First-principles data

- rhombohedral LiBiS2 (R-3m): r²SCAN average volume per atom 21.4 A^3/atom